According to r2SCAN, TiOs7B16 in P-6m2 (no spin) has a density of 11.95 g/cm3, a cohesive energy per atom of 6.95 eV per atom and an electronic DOS g(EF) of 0.254 per eV per atom.
According to r2SCAN, LiCrV2S4 in P3m1, No. 156 has a density of 3.80 g/cm3, an energy relative to competing phases of 47 meV per atom and a cohesive energy per atom of 4.54 eV per atom.
At the r2SCAN level, HfNbN2 in I41/amd, No. 141 shows a density of 11.12 g/cm3, a cohesive energy per atom of 7.10 eV per atom and an electronic DOS g(EF) of 0.432 per eV per atom.
According to r2SCAN, CuAu-ordered Ga0.5Al0.5N has a density of 4.75 g/cm3, an energy relative to competing phases of 16 meV per atom and a cohesive energy per atom of 5.13 eV per atom.
According to r2SCAN+rVV10, Bi2Hg4TaF12 in P1, No. 1 has a density of 8.00 g/cm3, an energy relative to competing phases of 49 meV per atom, a cohesive energy per atom of 3.78 eV per atom and an electronic DOS g(EF) of 0.06 per eV per atom.
At the r2SCAN level, BiO2 in Fm-3m, No. 225 shows a density of 9.89 g/cm3, an energy relative to competing phases of 190 meV per atom, a cohesive energy per atom of 3.57 eV per atom and an electronic DOS g(EF) of 0.68 per eV per atom.
According to r2SCAN+rVV10, V7SbO20 in P1 has a density of 3.74 g/cm3, an energy relative to competing phases of 35 meV per atom and a cohesive energy per atom of 5.72 eV per atom.
At the r2SCAN level, Tl2CdSiTe4 in I-42m, No. 121 shows a density of 6.72 g/cm3, an energy relative to competing phases of -7 meV per atom and a cohesive energy per atom of 2.74 eV per atom. When it is measured, the density is 7.075 g/cm³ (tetragonal, X-ray density).
At the r2SCAN level, RhSn in P-62m, No. 189 shows a density of 9.45 g/cm3, an energy relative to competing phases of -56 meV per atom, a cohesive energy per atom of 4.84 eV per atom and an electronic DOS g(EF) of 0.22 per eV per atom.
According to r2SCAN, ZnV4O11 in C2/m, No. 12 has a density of 4.18 g/cm3, an energy relative to competing phases of 26 meV per atom and a cohesive energy per atom of 5.58 eV per atom.
According to r2SCAN, Pb3Lu2O6 in R-3c, No. 167 has a density of 9.71 g/cm3, an energy relative to competing phases of 182 meV per atom and a cohesive energy per atom of 5.36 eV per atom.
At the r2SCAN level, Cs4PbSnGe2 in I-4 shows a density of 4.75 g/cm3, an energy relative to competing phases of 20 meV per atom and a cohesive energy per atom of 2.41 eV per atom.